First-principles data

At the r2SCAN meta-GGA level, hexagonal ruthenium boride Ru7B3 (P6_3mc) (temperature: 300 K) (remark: metallic, and in good metals electrons carry most of the heat; the lattice part leaves out scattering by electrons, so may be too high) shows a carrier thermal conductivity at 300 K according to the Wiedemann–Franz law of 5.3 W m-1 K-1, a κ_L along a of 3.7 W m-1 K-1, a b-direction phonon thermal conductivity k_ph of 3.7 W m-1 K-1 and a lattice thermal conductivity along the c axis of 4.5 W m-1 K-1.
At the r2SCAN + spin-orbit coupling level, electron carriers in trigonal CaO6PtTe (P312) shows a S (600 K, doping 1e+18 cm⁻³) of -759 uV/K, a S (600 K, doping 1e+19 cm⁻³) of -561 uV/K, a S (600 K, doping 1e+20 cm⁻³) of -365 uV/K and a S (600 K, doping 1e+21 cm⁻³) of -181 uV/K.